DFT results

Formula & Theory & Remark & Result \\
\hline
a-Al0.45Si0.3Y0.25O1.37N0.187 & r²SCAN+rVV10 & a learned potential made the glass & density (d) 3.576 g/cm3; Young modulus 125 GPa; average number of nearest neighbors per cation 4.83; average bond length d_avg 1.952 Å; formation energy E_f -3.06 eV per atom \\
amorphous Hf59Nb29Y12 oxide & r²SCAN+rVV10 & a learned potential made the glass & density (d) 7.385 g/cm3; Young modulus 127 GPa; average number of nearest neighbors per cation 6.33; average bond length d_avg 2.100 Å; formation energy E_f -3.48 eV per atom \\
Co88B12 metallic glass (at.%) & DFT (r2SCAN) & a learned potential made the glass & density (d) 8.590 g/cm3; average coordination number 12.4; average bond length d_avg 2.447 Å; formation energy E_f 0.0785 eV per atom \\
a-As38Te33Se29 (at.%) & r²SCAN+rVV10 & a learned potential made the glass & density (d) 4.961 g/cm3; Young modulus 16.3 GPa; average coordination number 2.42; average bond length d_avg 2.555 Å; formation energy E_f 0.0494 eV per atom \\
a-(TiO2)0.61(GeO2)0.39 & r²SCAN+rVV10 & a learned potential made the glass & density (d) 3.973 g/cm3; Young modulus 94.1 GPa; average number of nearest neighbors per cation 5.03; average bond length d_avg 1.882 Å; formation energy E_f -2.66 eV per atom \\
a-(Ta2O5)0.76(Nb2O5)0.24 & r²SCAN+rVV10 & a learned potential made the glass & density (d) 6.640 g/cm3; Young modulus 91.1 GPa; average number of nearest neighbors per cation 5.62; average bond length d_avg 1.954 Å; formation energy E_f -2.98 eV per atom \\
amorphous Hf88Al12 oxynitride with 41% N & r²SCAN+rVV10 & a learned potential made the glass & density (d) 9.395 g/cm3; Young modulus 166 GPa; average number of nearest neighbors per cation 5.82; average bond length d_avg 2.106 Å; formation energy E_f -2.80 eV per atom \\
amorphous Si57B31Al12 oxide & r²SCAN+rVV10 & a learned potential made the glass & density (d) 2.109 g/cm3; Young modulus 51.9 GPa; average number of nearest neighbors per cation 3.67; average bond length d_avg 1.570 Å; formation energy E_f -2.85 eV per atom \\
Co79Ta11Fe10 metallic glass (at.%) & DFT (r2SCAN) & a learned potential made the glass & density (d) 10.16 g/cm3; average coordination number 12.5; average bond length d_avg 2.563 Å; formation energy E_f 0.0673 eV per atom \\
amorphous Fe68Co14B10Ni8 & DFT (r2SCAN) & a learned potential made the glass & density (d) 7.750 g/cm3; average coordination number 12.5; average bond length d_avg 2.518 Å; formation energy E_f 0.0583 eV per atom \\
a-(In2O3)0.6(Ga2O3)0.26(Al2O3)0.14 & r²SCAN+rVV10 & a learned potential made the glass & density (d) 6.024 g/cm3; Young modulus 110 GPa; average number of nearest neighbors per cation 5.22; average bond length d_avg 2.052 Å; formation energy E_f -2.03 eV per atom \\
a-Ge25Te15Se60 (at.%) & r²SCAN+rVV10 & a learned potential made the glass & density (d) 4.400 g/cm3; Young modulus 14.6 GPa; average coordination number 2.52; average bond length d_avg 2.431 Å; formation energy E_f -0.124 eV per atom \\
a-Zr0.75La0.25O1.364N0.341 & r²SCAN+rVV10 & a learned potential made the glass & density (d) 5.712 g/cm3; Young modulus 121 GPa; average number of nearest neighbors per cation 6.34; average bond length d_avg 2.246 Å; formation energy E_f -3.25 eV per atom \\
a-Si0.93Mg0.07O1.501N0.286 & a learned potential & - & mass per unit volume 2.424 g/cm3; total atom concentration 72.85 atoms/nm³; coordination number averaged over all cations 4.035 \\
melt-quenched amorphous ZrO2–TiO2–PbO (50 mol% ZrO2, 29 mol% TiO2, 21 mol% PbO) & r²SCAN+rVV10 & a learned potential made the glass & density (d) 5.848 g/cm3; Young modulus 98.0 GPa; average number of nearest neighbors per cation 6.05; average bond length d_avg 2.158 Å; formation energy E_f -3.19 eV per atom \\
amorphous Si87Al13 oxynitride with 55% N & r²SCAN+rVV10 & a learned potential made the glass & density (d) 2.825 g/cm3; Young modulus 171 GPa; average number of nearest neighbors per cation 4.01; average bond length d_avg 1.717 Å; formation energy E_f -1.84 eV per atom \\